DFT results

crystal & space group & system & theory & remark & result \\
\hline
ferroelectric orthorhombic zirconia & - & palladium in an interstitial position & HSE06 & a lower state may be missing; this method missed its lab check on levels & PL FWHM (300 K, hole capture, initial charge 0) 0.76 eV \\
gallium nitride & - & rhodium replacing gallium & HSE06 & - & full width at half maximum of the emission band at room temperature for electron capture at charge +1 0.54 eV \\
c-boron phosphide & - & magnesium replacing boron & DD-RSH-CAM & this method missed its lab check on levels & full width at half maximum of the emission band at room temperature for electron capture at charge 0 0.27 eV \\
4H-silicon carbide & - & potassium replacing silicon, substitutional site 2a, coordination number 4 with C ligands, mean bond length at the site 1.88 Å & DD-RSH-CAM & - & PL FWHM (300 K, hole capture, initial charge -1) 0.33 eV \\
wurtzite BeO & P63mc & Li on Be's site & DD-RSH-CAM & a lower state may be missing; this method missed its lab check on levels & full width at half maximum of the emission band at room temperature for electron capture at charge 0 1.04 eV \\
zinc-blende GeSi & - & manganese in an interstitial position & HSE06 & a lower state may be missing; this method missed its lab check on levels & full width at half maximum of the emission band at room temperature for electron capture at charge +2 0.18 eV \\
C & Fd-3m & interstitial K & DD-RSH-CAM & the carriers may be the host's own; a lower state may be missing; not converged with the cell's size; this method missed its lab check on levels & PL FWHM (300 K, hole capture, initial charge 0) 0.31 eV \\
cristobalite-like germanium diselenide & #122 & fluorine replacing selenium & HSE06 & a charge may not be stable; this method missed its lab check on levels & full width at half maximum of the emission band at room temperature for electron capture at charge 0 0.44 eV \\
α-Si3N4 & P31c & Be on Si's site, on the 6c site with 4 N neighbours at a mean 1.73 Å & DD-RSH-CAM & - & full width at half maximum of the emission band at room temperature for electron capture at charge -1 0.75 eV \\
alpha-quartz GeO2 & P3121 & interstitial Ti & HSE06 & a lower state may be missing; this method missed its lab check on levels & PL FWHM (300 K, hole capture, initial charge +1) 0.74 eV \\
HZO & #2 & titanium replacing hafnium, ordered alloy & HSE06 & this method missed its lab check on levels & PL FWHM (300 K, hole capture, initial charge -1) 0.67 eV \\
magnesium oxide & - & rhenium replacing magnesium & HSE06 & - & PL FWHM (300 K, hole capture, initial charge +1) 0.75 eV \\
indium gallium zinc oxide & #160 & bismuth replacing gallium & DD-RSH-CAM & - & PL FWHM (300 K, hole capture, initial charge +1) 0.71 eV \\
alpha-alumina & #167 & magnesium replacing aluminum & HSE06 & a lower state may be missing; not checked against measurements & full width at half maximum of the emission band at room temperature for electron capture at charge 0 0.80 eV \\
β-Ga2O3 & C2/m & Pt on Ga's site, on the 4i site with 6 O neighbours at a mean 2.00 Å & HSE06 & a lower state may be missing & PL FWHM (300 K, hole capture, initial charge 0) 0.78 eV \\
wurtzite cadmium selenide & - & molybdenum replacing cadmium & DD-RSH-CAM & - & full width at half maximum of the emission band at room temperature for electron capture at charge +2 0.39 eV \\